Simulation summary

At the r2SCAN+rVV10 level, InGa₄S₇ [Pmn2₁] shows a formation energy of -0.72 eV per atom.
According to DFT (r2SCAN), Ce6PuCoTl2 [Fm-3m] has a states at Fermi level with spin-orbit coupling of 1.34 per eV per atom.